DFT results

We ran PBEsol on 2H-carborundum (initialized in the wurtzite phase) and found that its relative energy vs. the P3m1 polymorph is 2.74 meV/atom.